the reaction Cu(hfac)(vtms)(g) + 2 Al(CH3CH(CH2)CH3)3(g) → CuAl2(s) + vtms(g) + 3/5 CF2CCHCCF(g) + 11/10 CH3CH(CH3)CH3(g) + 49/10 CH3C(CH2)CH3(g) + 2 CO(g) + 21/5 HF(g), hfac: hexafluoroacetylacetonate, vtms: vinyltrimethylsilane, SiC5H12 by CCSD(T) with measured sublimation enthalpies and rev-vdW-DF2's formation energy of the solid → reaction enthalpy at 298 K 4.40 eV
monoclinic HfO2 [P21/c], S on O's site next to interstitial Cu, charge 0, spin 1/2, on the O site with 3 Hf at a mean 2.08 Å, about C1 symmetry, nucleus: O with 4 Hf at 2.10 to 2.26 Å and 1 Cu at 2.31 Å, 2.31 Å from the atom with the most spin by r2SCAN on HSE06 geometries (remark: this charge is never the stable one) → eQV_zz/h at the ¹⁷O nucleus 1.33 MHz, site spin magnetisation (Voronoi-cell integration) 0.080 electrons
amorphous Al2O3 on (-201) β-Ga2O3, Al atom (bonded to 3 O at 1.75 to 1.77 Å and 1 H at 1.75 Å; bonded to the added H; 0.5 Å into the amorphous Al2O3 from the interface) at an O vacancy with added H (charge +1; 0.9 Å into the amorphous Al2O3 from the interface) in a stack by r2SCAN ΔSCF on HSE06 geometries (remark: atoms' shifts narrowly missed their lab check; one small model of the interface; the glass has partly ordered; the frozen core made Al's shifts 12% off in test molecules) → Al 2p core-level shift with respect to the mean binding energy in the interior of a-Al2O3 without the defect 0.66 eV
2×1-reconstructed H-terminated diamond (001), neutral Al atom on C's site, 1.01 nm² cell by r2SCAN+rVV10 → Bader atomic charge of Al in layer 2 2.36 e, Bader charge of the Al atom (in the third atomic layer (between the dimer rows)) 2.41 e, Bader charge of the Al atom (in the fourth atomic layer (between the dimer rows)) 2.41 e, Bader charge of the Al atom (in the fourth atomic layer (under a dimer row)) 2.41 e, Bader charge of the Al atom in the sixth atomic layer 2.41 e, Bader charge of the Al atom (in the ninth atomic layer) 2.41 e